Calculated properties

crystal	space group	functional	remark	largest atomic moment [μB]	magnetisation [T]	size of the spin polarisation at Fermi level [%]	lead of parallel spins over the best other order [meV per magnetic atom]
Ni4P3O12	I-42d	r2SCAN+U	the magnetic order is undecided	1.70	0.42	100	2